DFT results

Formula	Symmetry	Functional	λ at the reflectance dip [nm]	Minimum reflectance of the dip [%]
RhInBi	F-43m	r2SCAN	690	54
BaSrIrSi	R3m	r²SCAN+rVV10	670	42
Zn3Al	Pmmm	r2SCAN	520	75
YCuGa2	Cmcm	r2SCAN	420	49
A15 Fe	Pm-3n	r2SCAN	410	50
LaPtSb	P3m1	r²SCAN+rVV10	620	38
Sr2Pt3AgSb4	P-4m2	r2SCAN	510	34
Fe3Ir	Immm	r2SCAN	390	50
Ca3Zn2Ga9	Immm	r2SCAN	700	59
Ni5PtAl6	Cmmm	r2SCAN	620	33
YRu2RhB	P4/mmm	r2SCAN	600	40
LuIr3B2	P6/mmm	r2SCAN	690	51
SrMgAg4Zn2	R-3m	r2SCAN	460	45
TiRuRhGa	F-43m	r2SCAN	480	48
Cu2BS3	Cmc21	r2SCAN	660	5
NbCr3Ga2C2	P3m1	r2SCAN	700	48